Formula & Symmetry & System & Functional & Remark & Result \\
\hline
Ru4GeC3 & R3m & - & r2SCAN & doubtful: it includes the strain energy of another functional's geometry & formation energy 0.47 eV per atom \\
ScSbSeTe₂ & P2₁/m, no. 11 & - & SCAN & doubtful: it includes the strain energy of another functional's geometry & formation energy -0.86 eV per atom \\
Y₂O₃ (yttria) & R3̄c, no. 167 & (112̄0) in-plane biaxial strain of -0.8% & WC & doubtful & hole mass (harmonic mean over directions) 1.814 m_e \\
In₂GeSiO₇ & Cm, no. 8 & - & PBEsol & - & computed smallest direct gap 2.469 eV \\
Si (silicon) & - & two-dimensional crystal & r2SCAN & - & lowest optical phonon at the zone centre (negative if imaginary) -99.62 cm⁻¹ \\
Ti₃Mo₃Al₂C₄ & P3̄m1, no. 164 & - & LDA & - & density of states within about 0.4 eV of the Fermi level 0.388 states/eV per atom \\
ordered W₀.₅Mo₀.₅Se₃ & P2₁, no. 4 & - & r2SCAN & - & density of states within about 0.4 eV of the Fermi level 0.366 states/eV per atom \\
ordered MnS₀.₅Te₀.₅ & P3m1, no. 156 & same cell size and shape as Cd₂STe & PBEsol & - & mean Fermi velocity 1.442 10⁵ m/s; largest spin moment on one atom 4.325 μB \\